Computed values

| formula | symmetry | system | functional | remark | mean transverse strain [%] |
|---|---|---|---|---|---|
| Ge₂TiSbTe₅ | P3m1, no. 156 | -2% axial strain in the [112̄0] direction | rev-vdW-DF2 | - | 0.640 |
| MgLaTl | P6̄2m, no. 189 | +1.6% axial strain in the [112̄0] direction | PBEsol | - | -0.407 |
| Sc₂TeSe | P3m1, no. 156 | -0.75% axial strain in the [11̄00] direction | PBE+D3(BJ) | - | 0.195 |
| LaScNb2O8 | I-4 | +1.5% uniaxial strain along [001] | PBEsol | - | -0.327 |
| NaZn₂Ge₂ | I4/mmm, no. 139 | +1% axial strain in the [001] direction | PBEsol | - | -0.241 |
| Mo₃SnS₅Se₃ | P3m1, no. 156 | -2% axial strain in the [112̄0] direction | PBE+D3(BJ) | - | 0.390 |
| HfZrNi₆ | P6̄m2, no. 187 | +1% axial strain in the [112̄0] direction | PBE | doubtful | -0.294 |
| TiTaWCo9 | P3m1 | -1.2% uniaxial strain along [0001] | r²SCAN | - | 0.259 |
| TaCuAl₁₀ | R3̄, no. 148 | -1% axial strain in the [0001] direction | PBEsol | - | 0.353 |
| Ba₂TiVO₆ | P4/mmm, no. 123 | +2% axial strain in the [001] direction | r²SCAN | - | -0.566 |
| 312 MAX phase Ti₃C₂Ge | - | -1% axial strain in the [11̄00] direction | PBEsol | - | 0.219 |
| TlBiS2 | R-3m | -1.2% uniaxial strain along [11-20] | PBEsol | - | 0.394 |
| NiAgCu2 | R3m | +2% uniaxial strain along [0001] | PBE | - | -0.507 |
| ScTaSbP | P6̄m2, no. 187 | -1.2% axial strain in the [0001] direction | PBEsol | - | 0.481 |
| PtNi₂ | I4/mmm, no. 139 | +1.6% axial strain in the [110] direction | PBE | - | -0.607 |
| TiMo2Ni9 | R3m | +1% uniaxial strain along [0001] | PBEsol | - | -0.237 |
| Co₂AgPd | P6̄m2, no. 187 | -1.6% axial strain in the [11̄00] direction | PBE | - | 0.523 |
| wurtzite ZnS | P63mc | -0.5% uniaxial strain along [0001] | PBE | - | 0.120 |
| rhombohedral LiNbO₃ | R3c, no. 161 | +1.6% axial strain in the [0001] direction | PBEsol | - | -0.424 |
| Ga₂AlSbAs₂ | P3m1, no. 156 | -3% axial strain in the [112̄0] direction | PBE | - | 0.691 |
| Mg₃ZnO₄ | R3̄m, no. 166 | -0.5% axial strain in the [0001] direction | PBE | doubtful | 0.086 |
| NaTi₂O₃ | P3̄m1, no. 164 | -3.6% axial strain in the [112̄0] direction | PBE | - | 1.050 |
| CuPt-ordered Ga2AsSb | R3m | +1.5% uniaxial strain along [0001] | r²SCAN | - | -0.266 |
| hexagonal ZnIn₂S₄ | P6₃mc, no. 186 | -1% axial strain in the [11̄00] direction | PBE+D3(BJ) | - | 0.313 |